Computed values

Crystal & Space group & System & Theory & Result \\
\hline
HfZr2TiN4 & No. 99 & substitutional Nb impurity at the Zr site (site 1 of 2), on 1 of 8 sublattice sites & SevenNet-0 (machine-learned potential) & ΔE_sub 1.18 eV \\
Cs2UO4 & I4/mmm & (100) surface, 6.5 Å film & HSE06 hybrid DFT & electron affinity 1.55 eV \\
Ti5RuFe4 & No. 123 & (110) surface plane, slab thickness = 8.3 Å & MACE-MPA-0 (machine-learned potential) & specific surface energy 2.33 J/m^2 \\
TaMoSe4 & Pmma & P substituting for Se (next to 2 Mo and 1 Ta), 1 in 16 & BEEF-vdW & mean density of states in a window of roughly ±0.4 eV centred on E_F 0.561 states/eV per atom \\